Experimentally, the interface of Ge with HfO2 has a valence band offset of 3 eV (Ge's edge is the higher, film, oxide grown by MOCVD, internal photoemission). Experimentally, the interface of HfO2 with Ge has a conduction band offset of 2.2 eV (in size). r2SCAN+rVV10 with HSE06 band edges gives a Fm-3m HfO2(111)/Fd-3m Ge(111) heterostructure a valence band offset ΔEv (positive if lower in Ge) of -3.44 eV and a conduction band offset ΔEc (positive if lower in Ge) of 1.32 eV.
r2SCAN+rVV10 with HSE06 band edges gives F-43m SiC(110) on Fm-3m NaF(100) a valence band offset ΔEv (positive if lower in NaF) of 3.81 eV and a conduction band offset ΔEc (positive if lower in NaF) of -2.80 eV.
r2SCAN+rVV10 with HSE06 band edges predicts that a C2/c SrAl4O7(001)/I-4 BPO4(100) heterostructure has a valence band offset ΔEv (positive if lower in BPO4) of 1.84 eV and a conduction band offset ΔEc (positive if lower in BPO4) of -2.20 eV.
r2SCAN+rVV10 with HSE06 band edges gives P-3m1 Er2O2Se(01-11) on I4/m CsAgO(110) (remark: 4f levels left out) a valence band offset ΔEv (positive if lower in CsAgO) of 1.43 eV and a conduction band offset ΔEc (positive if lower in CsAgO) of 1.67 eV.
r2SCAN+rVV10 with HSE06 band edges predicts that a Fddd Ag2SeO4(011)/F-43m InP(110) heterostructure has a valence band offset ΔEv (positive if lower in InP) of -1.46 eV and a conduction band offset ΔEc (positive if lower in InP) of -0.810 eV.
r2SCAN+rVV10 with HSE06 band edges predicts that Pnma Ca3SiO(001) on P42/mnm MgF2(110) has a valence band offset ΔEv (positive if lower in MgF2) of 8.74 eV and a conduction band offset ΔEc (positive if lower in MgF2) of -0.340 eV.
r2SCAN+rVV10 with HSE06 band edges predicts that a Pmn2_1 Cu2MgSiSe4(010)/R-3m Bi2Te3(0001) heterostructure has a valence band offset ΔEv (positive if lower in Bi2Te3) of -0.276 eV and a conduction band offset ΔEc (positive if lower in Bi2Te3) of 1.58 eV.
r2SCAN+rVV10 with HSE06 band edges gives a Fm-3m GeTe(110)/Cc Cu2GeS3(010) heterostructure a valence band offset ΔEv (positive if lower in Cu2GeS3) of 0.887 eV and a conduction band offset ΔEc (positive if lower in Cu2GeS3) of -0.0614 eV.
r2SCAN+rVV10 with HSE06 band edges predicts that a P-3m1 MgI2(01-11)/Pnma CsPbBr3(010) heterostructure has a valence band offset ΔEv (positive if lower in CsPbBr3) of -0.306 eV and a conduction band offset ΔEc (positive if lower in CsPbBr3) of 2.17 eV.
r2SCAN+rVV10 with HSE06 band edges gives Fm-3m GeTe(100) on I-42d MgGeP2(001) a valence band offset ΔEv (positive if lower in MgGeP2) of 0.549 eV and a conduction band offset ΔEc (positive if lower in MgGeP2) of -1.25 eV.
r2SCAN+rVV10 with HSE06 band edges gives a P4_2/mnm TiO2(110)/F-43m BN(110) heterostructure a valence band offset ΔEv (positive if lower in BN) of -0.958 eV and a conduction band offset ΔEc (positive if lower in BN) of -3.38 eV.
r2SCAN+rVV10 with HSE06 band edges gives a Fm-3m PbS(100)/I4/mmm CaO2(001) heterostructure a valence band offset ΔEv (positive if lower in CaO2) of 2.30 eV and a conduction band offset ΔEc (positive if lower in CaO2) of -2.36 eV.